r²SCAN gives a Ga atom (bonded to 5 O at 1.86 to 2.09 Å) in amorphous Ga2O3 (defect-free, quenched sample 3) (remark: such values missed their lab check; a learned potential made the glass) a quadrupole coupling C_Q of ⁷¹Ga of 15.5 MHz and a field-gradient asymmetry η of 0.53.